DFT results

formula	space group	system	functional	remark	result	experiment
Ca₂La₂CuAgO₈	Amm2	-	r2SCAN meta-GGA	-	formation energy -2.36 eV per atom	-
AlB2-type VB2	P6/mmm	-	r2SCAN meta-GGA	-	formation energy -0.78 eV per atom	formation enthalpy -203.67 kJ/mol (298 K)
Nb2W5	R-3m	-	mBEEF	-	density of states within about 0.2 eV of the Fermi level 0.406 states/eV per atom	-
Sr₃Bi₂O₄Te₂	R3̄m	-	r2SCAN+D4	-	volume 21.9 Å³ per atom	-
RbNCO	R3m	-	DFT (PBEsol)	-	volume 22.7 Å³ per atom	-
Ba₂MnMoO₆	Fm3̄m	-	HSE06 hybrid DFT	doubtful: the result may owe much to the strain of another method's geometry	computed band gap 0.47 eV	-
Ti₂Ta₅	I4/mmm	-3.6% biaxial strain in the (100) plane, other dimensions held	r2SCAN meta-GGA	-	mean distance to the nearest neighbour 2.775 Å; shortest distance from Ti to its first shell of neighbours 2.755 Å; longest distance from Ti to its first shell of neighbours 3.313 Å	-
CrFe2Pd	Fm-3m	-	PET-OMat-S (machine-learned potential)	not the ground state	formation energy 0.23 eV per atom	-